Computed values

In2CaS4 in Cccm, No. 66, indium self-interstitial (In(i)) | r2SCAN with HSE06 band edges (remark: further charges may be stable) | PL FWHM (300 K, electron capture, initial charge +2): 0.36 eV
K2UO4 in I4/mmm, Cl on O's site, site 4e at 0 0 0.15 | r2SCAN with HSE06 band edges | spectral width of the emission at T = 300 K (h⁺ capture, initial q = 0): 0.65 eV
Ta2Sr4O9 in P63/m, No. 176, substitutional vanadium on the tantalum site | r2SCAN with HSE06 band edges (remark: further charges may be stable) | spectral width of the emission at T = 300 K (h⁺ capture, initial q = -1): 0.69 eV
ZrHf7O16 in P1, No. 1, substitutional niobium on the hafnium site (Nb(Hf)), position 1a, x/a = 0.02, y/b = 0.02, z/c = 0.5 | r2SCAN with HSE06 band edges | spectral width of the emission at T = 300 K (h⁺ capture, initial q = 0): 0.65 eV